Na2MgSnS4 (I-42m) by r2SCAN -> formation energy -1.13 eV/atom